| Compound | Symmetry | System | Method | Result | measured |
|---|---|---|---|---|---|
| tetragonal thallium indium telluride | - | - | r2SCAN+rVV10 | density 7.27 g/cm³; energy above competing phases -78 meV/atom; cohesive energy 2.98 eV/atom | - |
| AsF3 | P213 | no spin | r2SCAN+rVV10 | density 3.07 g/cm³; cohesive energy 3.69 eV/atom | - |
| monoclinic Ta₂O₄(CO₃) | C2/c, No. 15 | - | r2SCAN+rVV10 | density 7.27 g/cm³; energy above competing phases 86 meV/atom; cohesive energy 6.95 eV/atom | - |
| monoclinic SbAsSe₄ | P2₁, No. 4 | - | r2SCAN+rVV10 | density 5.25 g/cm³; energy above competing phases 12 meV/atom; cohesive energy 2.94 eV/atom | - |
| trigonal Nb₆Mn₆BeSi₃As₂ | P321, No. 150 | - | r2SCAN meta-GGA | density 7.17 g/cm³; energy above competing phases -2 meV/atom; cohesive energy 5.05 eV/atom; states at Fermi level 0.58 per eV per atom | - |
| tetragonal Zr₂TiMo₄CrN₃ | P4/mmm, No. 123 | - | r2SCAN meta-GGA | density 8.15 g/cm³; energy above competing phases 91 meV/atom; cohesive energy 6.10 eV/atom; states at Fermi level 0.28 per eV per atom | - |
| orthorhombic CoTiW₂S₆ | Cmcm, No. 63 | - | r2SCAN+rVV10 | density 6.53 g/cm³; cohesive energy 5.41 eV/atom; states at Fermi level 0.206 per eV per atom | - |
| monoclinic CrMo₅Te₆ | Pm, No. 6 | - | r2SCAN+rVV10 | density 6.64 g/cm³; cohesive energy 4.27 eV/atom | - |
| orthorhombic Pd₂HfO₆ | Pnnm, No. 58 | - | r2SCAN meta-GGA | density 8.04 g/cm³; energy above competing phases 52 meV/atom; cohesive energy 5.03 eV/atom | - |
| monoclinic Sr₃In₂N₄ | C2/c, No. 15 | spin polarization neglected | r2SCAN meta-GGA | density 5.69 g/cm³; cohesive energy 3.79 eV/atom | - |
| cubic CaIn | Pm-3m, No. 221 | - | r2SCAN meta-GGA | density 4.55 g/cm³; cohesive energy 2.82 eV/atom; states at Fermi level 0.425 per eV per atom | - |
| spinel CuV₂S₄ | - | - | r2SCAN+rVV10 | density 4.12 g/cm³; energy above competing phases 13 meV/atom; cohesive energy 4.77 eV/atom; states at Fermi level 0.52 per eV per atom | density = 4.12 g/cm³ (spinel, X-ray density) |
| MoAlB MAB phase | - | - | r2SCAN meta-GGA | density 6.41 g/cm³; energy above competing phases -44 meV/atom; cohesive energy 5.62 eV/atom; states at Fermi level 0.22 per eV per atom | density = 6.373 g/cm³ |
| orthorhombic AsTeCl | Pnma, No. 62 | - | r2SCAN+rVV10 | density 4.91 g/cm³; energy above competing phases 23 meV/atom; cohesive energy 2.68 eV/atom | - |
| monoclinic BaBiVO₅ | Cm, No. 8 | - | r2SCAN+rVV10 | density 6.29 g/cm³; energy above competing phases 37 meV/atom; cohesive energy 5.52 eV/atom | - |
| monoclinic ZnScNb₂N₅ | Cm, No. 8 | - | r2SCAN meta-GGA | density 5.47 g/cm³; energy above competing phases 121 meV/atom; cohesive energy 5.78 eV/atom | - |